r2SCAN meta-GGA run on Ni2Ti5Ge (space group I4/mcm) finished: average interband ε₂ between 800 and 2500 nm = 46